Calculated properties

We ran r²SCAN on Ca₃Pt₂Zn (#62) and found that its bulk modulus is 51 GPa.